Simulation summary

| compound | space group | case | method | mean bond length at the V site for 16-fold coordination [Å] |
|---|---|---|---|---|
| Cr<sub>4</sub>NbV | Pmma | (2,2) superlattice | r²SCAN | 2.824 |